Simulation summary

amorphous SiO2 network, one CO2 molecule, closest guest–host pair C···O at 2.49 Å, in one cell's bottleneck, bounded by a ring of 9 Si plus 9 O and centred 2.2 Å from the nearest atom of the glass without the guest / r2SCAN+rVV10 (remark: a learned potential made the glass) / jump length across the barrier 3.3 angstrom / maximum net host-atom displacement Δr_max for the jump 0.3 angstrom / Em of that single hop from its higher-energy site (coarser settings) 0.09 eV / hopping barrier for that one jump from its deeper minimum, using coarser settings 0.63 eV
amorphous InGaZnO_x (In/Ga/Zn molar ratio 2/1/3), In atom (bonded to 4 O and 1 H; to 5 O without the defect; 2.05 Å from the defect) at an O vacancy holding one H (charge -1; as H on metal; the missing O was bonded to 2 In, 1 Ga and 1 Zn; nearest metals In at 2.1 Å, Zn at 2.1 Å, Ga at 2.1 Å, In at 2.2 Å and Zn at 3.3 Å) / LAK on r2SCAN geometries (remark: such values missed their lab check, which had only other elements; a learned potential made the glass; metals trap two of the electrons, and in HSE06 such forms are almost never as stable as charge +1; includes a lasting rearrangement of the glass) / ¹¹⁵In nuclear quadrupole coupling constant (C_Q) -330 MHz
Li2In (Cmcm), at the r2SCAN equilibrium geometry, lattice constants ordered c < a < b / HSE06 + Boltzmann transport with a constant relaxation time (remark: the same calculation in r2SCAN missed its lab check on Hall coefficients for a constant mean free path) / low-field Hall coefficient R0 for H ∥ a at T = 295 K 1.47 ×10⁻¹⁰ m³/C / ordinary Hall coefficient R0 at 295 K in a weak field parallel to b (negative for electron-like carriers) 0.538 ×10⁻¹⁰ m³/C / low-field ordinary Hall coeff. (295 K, B ∥ c, n-type negative) 1.91 ×10⁻¹⁰ m³/C / ordinary RH at 295 K (low-field limit, directional average, negative if electron-like) 1.31 ×10⁻¹⁰ m³/C
3-hexyne adsorbed on amorphous HfO2 with 6.7 OH per nm², molecular adsorption, coverage 0.84 nm⁻² / rev-vdW-DF2//r2SCAN+rVV10 (remark: not checked against measurements; one small patch, and a learned potential made the glass) / adsorption energy, negative when adsorption is favourable -0.77 eV
CuAl (C2/m), antisite mixing between the sublattices, long-range order parameter S = 0.50, with 1 fully ordered and 0 fully disordered, static lattice, directionally averaged / r2SCAN + Kubo-Greenwood on PBEsol geometries (remark: not checked against measurements; not fully relaxed) / electrical resistivity in the T → 0 limit 41.2 μΩ-cm
V_Ni on NiSi(011) (MnP prototype, Si termination), unreconstructed, termination with the lowest surface energy / DFT-PBEsol (remark: not checked against measurements) / effective formation energy E_f,eff at T = 300 °C, referenced to the stoichiometric bulk 0.75 eV
bare Cu2O(111), ordered monolayer of the carboxylic acid C9H18O2 (R-COOH → RCOO* + H*, R = octyl, H* on a surface anion), 4.84 molecules per nm², 3 per cell / r2SCAN+rVV10 on rev-vdW-DF2 geometries (remark: this kind of calculation missed its lab check; such changes were mostly too negative; a non-stoichiometric surface may be more stable; not every molecule is bonded to the surface; protons moved, so the layer isn't quite the equation's product; includes a rearrangement of the surface) / work function shift ΔΦ on coating (vacuum-level step, excluding band bending) -1.57 eV
amorphous In-Zn oxide (In:Zn = 2:1), Zn atom (neighbours O at 1.86, 1.98, 2.03 and 2.15 Å; H at 1.75 Å; nearest metal Zn at 3.04 Å; 1.75 Å from the defect) at interstitial H (charge 0; as H on metal; nearest metals Zn at 1.7 Å, In at 2.1 Å, Zn at 3.0 Å, Zn at 3.3 Å and In at 3.4 Å) / DFT-r2SCAN (remark: a learned potential made the glass; the structure isn't a minimum in HSE06; the isotropic part lacks core polarization; this form is never the stable one in HSE06) / Fermi contact term a_iso for ⁶⁷Zn -76.0 MHz / smallest-magnitude ⁶⁷Zn A-tensor principal component -62.0 MHz / zinc-67 principal hyperfine parameter A of intermediate magnitude -68.0 MHz / principal ⁶⁷Zn hyperfine coupling constant of largest magnitude -97.0 MHz